Simulation summary

| Compound | Space group | System | Functional | Remark | A$_{iso}$(⁶⁹Ga) [MHz] | ⁶⁹Ga anisotropic hyperfine parameter b (A∥ = a + 2b) [MHz] |
|---|---|---|---|---|---|---|
| beta-Ga2O3 | C2/m | C on O's site, charge +3, spin 1/2, on the O site with 3 Ga at a mean 1.91 Å, about C1 symmetry, nucleus: Ga with 5 O at 1.88 to 2.04 Å, 2.48 Å from the atom with the most spin | DD-PBE0 on HSE06 geometries | this charge is never the stable one; the isotropic part lacks core polarization | -33.6 | 7.25 |
| alpha-GaN | - | nitrogen-hydrogen pair (N$_\text{i}$–H$_\text{i}$), charge +1, spin 1/2, about C1 symmetry, nucleus: Ga with 4 N at 1.89 to 1.97 Å, 2.74 Å from the atom with the most spin | DD-PBE0 on HSE06 geometries | the isotropic part lacks core polarization | 76.8 | 16.2 |
| InGaZnO$_{4}$ | P2/m | substitutional phosphorus impurity at the oxygen site, Ga and Zn ordered in rows, charge 0, spin 1/2, on the O site with 2 Ga and 2 Zn at a mean 2.03 Å, about Cs symmetry, nucleus: Ga with 3 O at 1.84 to 1.90 Å and 1 P at 2.21 Å, 2.21 Å from the atom with the most spin, mean of 2 alike | DD-PBE0 on HSE06 geometries | this charge is never the stable one; the isotropic part lacks core polarization | -69.9 | -1.85 |